First-principles data

We ran r2SCAN on an O atom (neighbours Ga at 1.88 Å (which has 4 O), Ga at 1.95 Å (5 O), Zn at 2.03 Å (4 O), In at 2.14 Å (5 O)) in amorphous form of InGaZnO$_4$ (quenched structure 8, no defects) (remark: not checked against measurements; a learned potential made the glass) and found that its initial-state ΔBE(O 1s) vs. the O mean in the defect-free film is 0.99 eV.